First-principles data

With DFT-PBEsol, we obtain for Fe2Pd5 (001) (No. 15) (slab thickness = 3.5 Å) a computed band gap of 0.0 eV. Calculations on a two-dimensional crystal of CoCl3 (No. 148) (2L) with MVS yield a computed band gap of 1.6 eV. With HISS, we obtain for Cs2SbOF5 (100) (No. 107) (slab thickness = 12.6 Å) a computed band gap of 6.0 eV. Calculations on SrZrSe3 (010) (No. 62) (slab thickness = 3.9 Å) with r2SCAN+D3(BJ) yield a computed band gap of 2.0 eV. Experimentally, Ti7Nb3 (phase not stated) has a band gap of 0 eV (a metal, no gap). Calculations on Ti7Nb3 (No. 12) with HSEsol yield a computed band gap of 0.0 eV. With BEEF-vdW, we obtain for IrSi (010) (No. 14) (slab thickness = 15.9 Å) a computed band gap of 0.0 eV. With B1WC, we obtain for FeRu3Al12 (No. 38) a computed band gap of 0.7 eV. With DFT-PBEsol, we obtain for Zn2In3 (100) (No. 127) (slab thickness = 14.4 Å) a computed band gap of 0.0 eV.